DFT results

compound, case, method, remark, N Bader charge (ground state) [e], "N Bader charge (core-hole state, incl. hole charge) [e]", Bader electrons gained by the adsorbate upon core-hole creation (overestimates the charge transfer)
β-Si3N4(0001) with 6.0 NH2 and 6.0 NH per nm², "N atom (in BCl2H5HfN3; bonded to 2 H, B and Hf) of the adsorbed product of the step Hf-N-H* + BCl3 → Hf-N-BCl2* + HCl (earlier: HfCl4 binds at N-H and loses Cl as HCl, then NH3 replaces the grafted group's Cl with NH2, releasing HCl (three times)), coverage 0.67 per nm²", r2SCAN on r2SCAN+rVV10 geometries, the product may have lower forms, -1.55, -1.42, 0.18